Simulation summary

At the LAK level, an oxygen vacancy in a stack of (010)-oriented monoclinic HfO₂ between two Mo(110) electrodes (7.1 Å from the electrode's outer plane at interface 2, in the monoclinic HfO2, at a site bonded to 3 Hf, 9.4×10¹³ per cm²) (remark: one site in one model) shows a charge state adopted at the electrode's Fermi energy of 0.00 e and a Bader electron transfer from the defect to the electrode of 0.02.
At the CCSD(T)//ωB97X-D3(BJ) level, the gas-phase ion-pair formation e⁻ + Al(SiMe3)Cl → AlCl⁻ + SiMe3⁺ + e⁻ (remark: not checked against measurements) shows a thermodynamic threshold energy at 0 K of 7.17 eV.